Calculated properties

LiMnIn4S8 [Cm, No. 8]; r2SCAN; principal EFG component Vzz at the Li site: -0.03 ×10²¹ V/m²; principal EFG component Vzz at the Mn site: -1.40 ×10²¹ V/m²; EFG asymmetry parameter η at the Mn site: 0.30; unsigned quadrupole coupling constant (QCC) of Mn: 11.2 MHz; position of the highest-frequency peak in the manganese NQR spectrum: 3.30 MHz
Tutton salt Tl2Ni(SO4)2·6H2O; r²SCAN+U; me*: 7.00 mₑ
Nb2WCr [P4/mmm, No. 123]; r2SCAN; E_form: 0.09 eV per atom
Hf2RhPd5 [Pbam, No. 55]; r2SCAN; interband contribution to ε2 at 0.5 eV: 15; interband contribution to ε2 at 0.75 eV: 5.8; interband contribution to ε2 at 1 eV: 4.2; interband contribution to ε2 at 1.25 eV: 8.0; interband contribution to ε2 at 1.5 eV: 11; interband contribution to ε2 at 2 eV: 28
NaAmO2 [I4_1/amd, No. 141]; r2SCAN; N(EF): 0.39 per eV per atom
TiWCr4 [F-43m, No. 216]; r2SCAN; 450 nm reflectance: 60 %; 550 nm reflectance: 66 %; 633 nm reflectance: 66 %; 650 nm reflectance: 66 %
IrSCl [P3m1, No. 156]; r²SCAN+rVV10 shifted to the HSE06 gap; long-wavelength limit of the optical refractive index n∞: 2.84; electronic contribution to the dielectric constant: 8.08; 589 nm refractive index: 3.12; long-wavelength birefringence: 0.581; double refraction for 589 nm light: 0.735; Abbe number: 7.0
MgCu6Si2 [P4/mmm, No. 123]; r2SCAN; spectral width of the indefinite-permittivity range: 0.00 eV; ⟨ε2^inter⟩ (800–2500 nm): 30
Sr2CeNpS6 [P2_1/c, No. 14]; r²SCAN+rVV10; mean atomic volume: 26.2 Å³/atom
Mg2Cu5Zn [P4/mmm, No. 123]; r2SCAN; B0: 107 GPa
C12H20N2O2S [P2_1, No. 4]; r2SCAN; r2SCAN band gap without spin-orbit coupling: 4.59 eV
ScMg3Au2 [Pmc2_1, No. 26]; r2SCAN; principal EFG component Vzz at the Sc site: 1.88 ×10²¹ V/m²; EFG asymmetry parameter η at the Sc site: 0.62; unsigned quadrupole coupling constant (QCC) of Sc: 9.99 MHz; position of the highest-frequency peak in the scandium NQR spectrum: 2.05 MHz